Computed values

## Mg2SeS (P4/mmm)
r2SCAN results
cell volume per atom: 19.0 Å³/atom

## Ca4WSb4O13 (P4/m)
r2SCAN+rVV10 results
cell volume per atom: 17.0 Å³/atom